DFT results

Crystal & System & Functional & Remark & ¹⁷O quadrupolar coupling constant C_Q [MHz] & Asymmetry parameter η of the electric field gradient tensor \\
\hline
amorphous InGaZnO4 of low density (5.24 g/cm³) & O atom (bonded to 1 In and 2 Ga; 2.95 Å from the defect) at interstitial H (charge +1; as a hydroxyl; nearest metals Ga at 2.4 Å, Zn at 2.4 Å, In at 3.1 Å, Ga at 3.3 Å and Ga at 3.3 Å) & r2SCAN meta-GGA & such values missed their lab check; a learned potential made the glass & 4.67 & 0.23 \\